Calculations on a C atom (bonded to 3 H and Si; one of 2 alike) of intact adsorbed SiMe2(NMe2)2 on clean InP(110) (coverage 0.68 × 10¹⁴ cm⁻²) with r2SCAN on r2SCAN+rVV10 geometries yield a Bader charge of C (ground state) of -0.72 e, a Bader charge of C (with the core hole, counting its charge) of -1.41 e, an adsorbate's gain of Bader electrons with the core hole (which overstates the charge transfer) of 0.13 and a range of the initial-state C 1s shifts over the like atoms (highest less lowest) of 0.14 eV. With BEEF-vdW on rev-vdW-DF2 geometries, we obtain for an ordered monolayer of the thiol C18H38S (R-SH → RS* + ½ H2, R = octadecyl) on bare tetragonal W$_{2}$N(001), of the β-Mo$_{2}$N type (areal density 3.64 nm⁻², 2-molecule supercell) (remark: not checked against measurements; the uncoated surface has a lower, rebuilt form) a reaction energy per molecule (from the uncoated surface and the gas, negative if favourable) of -3.06 eV. Calculations on a single F atom inserted into amorphous Ta$_{50}$Si$_{20}$N$_{30}$ (single configuration, highest saddle point along the easiest infinite (percolating) pathway, Ta/Ta/N neighbours at 2.02/2.27/2.36 Å, no zero-point correction) with PBEsol on rescaled r2SCAN geometries (remark: not checked against measurements; a most stable site has a host atom moved to another place, and a lower one may have been missed; for H in metallic glasses such barriers are mostly above the measured ones; a learned potential made the glass) yield an activation energy of diffusion of 2.67 eV. Calculations on the reaction Ti(N(CH3)2)3(Cp)* + H* → Ti(N(CH3)2)3* + CpH* on Si-terminated C54-TiSi2(111) precovered with 13.2 H per nm² (surface cell area 1.82 nm²) with harmonic transition-state theory on optB88-vdW//rev-vdW-DF2 (remark: the same calculation in rev-vdW-DF2 missed its lab check on clean surfaces' barriers; the surface itself rearranges; the layer rearranges into a lower form than its reference; the layer has a lower arrangement that the search missed; the search may have missed a lower arrangement of the layer; may include a further rebuilding of the surface; the barrier may be too low, as DFT didn't follow the whole path; only an estimate, as no saddle converged; may be too fast, as any rise to the separated fragments isn't counted) yield a log10 of the forward rate constant in s⁻¹ (200 °C, per site at unit coverages) of -3.4, a log10 of the forward rate constant in s⁻¹ (300 °C, per site at unit coverages) of -0.6 and a log10 of the forward rate constant in s⁻¹ (400 °C, per site at unit coverages) of 1.3. Calculations on the band of the Si-O stretch of OH bonded to Si (the lower in wavenumber of 2 such; one mode per cell) at the reacting site before the step O-Mo(NMe2)3* → O-MoH(NMe2)2* + MeN=CH2 (earlier: Mo(NMe2)4 binds at O-H and loses NMe2 as HNMe2) on hydroxylated α-cristobalite SiO$_{2}$(101) (single silanols, 4.9 OH/nm²) (cell area 1.6 nm²) with PBEsol (remark: such values missed their lab check in r2SCAN+rVV10) yield a harmonic wavenumber of 891 cm-1. With r2SCAN+rVV10, we obtain for a single O vacancy near where noncrystalline Al$_{2}$O$_{3}$ meets the (001) face of SnO (6.0 Å into the amorphous Al2O3 from interface 1, total charge +1, reaction: H in the O vacancy → the vacancy + H on a nearby anion) (remark: one path at one site in one model; only H's modes are counted; not checked against measurements) a zero-point correction to the forward barrier (with hydrogen) of -0.062 eV, a zero-point correction to the forward barrier (with deuterium) of -0.044 eV, a zero-point correction to the reverse barrier (with hydrogen) of -0.143 eV, a zero-point correction to the reverse barrier (with deuterium) of -0.101 eV, a zero-point correction to the reaction energy (with hydrogen) of 0.081 eV and a zero-point correction to the reaction energy (with deuterium) of 0.057 eV. With r2SCAN+rVV10, we obtain for a surface Rh atom (bonded to 9 Rh, and to Ta of the adsorbate; 0.1 Å above the adsorbate-free surface's top heavy atom) beside the adsorbed product of the step TaCl5 → TaCl4* + Cl* on bare Rh(111) (coverage 1.01 per nm²) (remark: the product may have lower forms) a shortest bond length Rh-Rh of 2.64 Å, a longest bond length Rh-Rh of 2.78 Å and a bond length Rh-Ta (to the adsorbate) of 2.33 Å. With RPBE, we obtain for Zn at the coincidence interface of Mo(110) with β-Si3N4(0001) (one solute atom per 1.05 nm², matched at 15:2 surface cells, rotated by 19.5°, Si3N4 strained by 3.6% and 1.5%) (remark: not checked against measurements; an idealized interface, with no sites tried inside the Si3N4) a segregation energy from a substitutional site in bulk Mo (negative if bound) (most stable site) of -0.65 eV. Calculations on the Ga(CH$_{3}$)$_{3}$···O pre-reaction complex for gas-phase abstraction leading to Ga(CH$_{2}$)(CH$_{3}$)$_{2}$ + OH (multiplicity = 3) with PBE0-D3(BJ)//ωB97X-D3(BJ) (remark: not checked against measurements) yield an enthalpy at 298 K relative to the separated reactants of -117.8 kJ/mol. Calculations on Cu substituting for Ga near the a-Al$_{2}$O$_{3}$/a-InGa$_{3}$Zn$_{2}$O$_{8}$ interface (distance to interface 1 = 0.4 Å, in a-InGa$_{3}$Zn$_{2}$O$_{8}$, O coordination number 4) with HSE06 (remark: one site in one model; a metastable level; the glass itself may hold the carrier; includes a wider rearrangement of the stack; not converged with the cell's size; its depth differs with its charge) yield a transition level above valence band of amorphous InGa3Zn2O8 (+3/+2) of 0.56 eV, a transition level below conduction band of amorphous InGa3Zn2O8 (+3/+2) of 2.30 eV, a transition level above valence band of amorphous Al2O3 (+3/+2) of 0.31 eV and a transition level below conduction band of amorphous Al2O3 (+3/+2) of 5.13 eV. With PBEsol on HSE06 geometries, we obtain for an Ir$_\text{i}$ center in α-GaN (charge 0, spin 1/2, about Cs symmetry, nucleus: Ga with 4 N at 1.91 to 2.06 Å and 1 Ir at 2.43 Å, 2.43 Å from the atom with the most spin, mean of 2 alike) (remark: the sign means little, as η is near 1) a quadrupole coupling eQVzz/h of ⁶⁹Ga of 26.9 MHz. Calculations on one Ne atom in glassy Al$_{2}$SiO$_{5}$ (at one cell's bottleneck, in a ring of 3 Al, 3 Si and 6 O atoms, centred 1.65 Å from the nearest atom of the undisturbed glass, closest contact Ne to O 2.29 Å, at the transition state) with r2SCAN+rVV10 (remark: a learned potential made the glass; bonds of the glass change) yield a harmonic wavenumber of the guest with the glass held still (highest mode) of 350 cm-1 and a harmonic wavenumber of the guest with the glass held still (2nd highest mode) of 240 cm-1. Calculations on the etch step (*GeCl)(*Si)2SiCl + Cl(g) → (*Si)2SiCl2 + *GeCl• (Cl• breaking the Si-Ge dimer bond, from the Si side) on Si$_{0.5}$Ge$_{0.5}$(100)-(2×1) surface, each dimer atom capped by one Cl (one Si whose initial neighbour distances are Cl 2.05, Si 2.35, Si 2.36, Ge 2.47 Å, in a 1.22 nm² cell) with HSE06-D3(BJ)//r2SCAN+rVV10 (remark: not checked against measurements; one random arrangement of the alloy; without the halogen atom's spin-orbit coupling) yield an adsorption energy before reaction (negative if bound) of -0.20 eV and a reaction energy (from the separated reactants to the product) of -1.87 eV. With rev-vdW-DF2, we obtain for the elementary step SiBrI$_{2}$* → SiI$_{2}$* + Br* on the Si-terminated ZrSi$_{2}$(021) surface, axes c < a < b (remark: this method missed its lab check) an activation barrier from the adsorbed reactant of 0.43 eV. With rev-vdW-DF2, we obtain for Al(C2H5)2Cp adsorbed on Al/Cu-terminated θ-CuAl2(101) (remark: this method missed its lab check) a formation energy (against Al(C2H5)2Cp(g)) of -1.35 eV and a formation energy (against Al(s), CH4(g) and H2(g)) of 7.28 eV. Calculations on an O atom (bonded to 1 Ga and 2 Zn; 2.75 Å from the defect) at an O vacancy with one H 2.5 Å away (charge -1; as H on metal; the missing O was bonded to 1 Ga and 2 Zn; the metals nearest to the vacant site are Zn at 1.3 Å, Ga at 1.7 Å, Ga at 2.8 Å, Zn at 2.9 Å and Zn at 3.4 Å) in amorphous In-Ga-Zn oxide (In:Ga:Zn = 1:3:6) with LAK on r2SCAN geometries (remark: such values missed their lab check; a learned potential made the glass; metals trap two of the electrons, and in HSE06 such forms are almost never as stable as charge +1) yield a quadrupole coupling C_Q of ¹⁷O of 4.96 MHz.